r²SCAN+rVV10 gives an interstitial B atom (Bᵢ) in 2H-WSe₂ (space group P6₃/mmc, No. 194) a nearest-neighbor B-W distance (charge state +1) of 1.99 angstrom and a nearest-neighbor B-W distance (charge state -1) of 2.12 angstrom.